TeO2F(OH)²⁻ ion in water solution, seesaw, singlet by ωB97M-V/SMD//B3LYP-D4 with no outer waters => bond order between tellurium and fluorine from Wiberg analysis 0.26, Te–oxo Wiberg bond index 0.98, Wiberg bond index (WBI) between Te and the hydroxo ligand 0.48